Calculated properties

compound  space group  case  method  remark  result
hexagonal LiBC  P63/mmc, no. 194  magnesium-for-lithium substitution, 1 in 18  PBE+D3  doubtful: it includes the strain energy of another functional's geometry  ΔE_sub 0.91 eV
tetragonal CaRb2H4  I4/mmm, no. 139  -  PET-MAD-S 1.6 (machine-learned potential)  -  formation energy from the elements -0.41 eV/atom
tetragonal BaK3Se2Cl  P4/mmm, no. 123  sulfur-for-chlorine substitution, 1 in 4  r²SCAN  -  theoretical largest E_g near the Fermi energy 1.631 eV; theoretical gap between the highest occupied and lowest unoccupied levels 0.000 eV
trigonal SnGe2SeTe2  P3m1, no. 156  (11-20) facet, 8.4 Å film  r²SCAN  -  surface formation energy 0.26 J m⁻²